Calculated properties

With r2SCAN, we obtain for Sc2PdPtSb2 (P-4m2) a theoretical band gap of 0.34 eV.